Simulation summary

## Mg4Cd5HgTe10 in C222
HISS results
remark: doubtful: it includes the strain energy of another functional's geometry
ΔH$_{mix}$ relative to Mg$_{2}$Cd$_{3}$Te$_{5}$ (I$\bar{4}$m2) and Mg$_{2}$Hg$_{3}$Te$_{5}$ (I$\bar{4}$m2): 0.681 meV per atom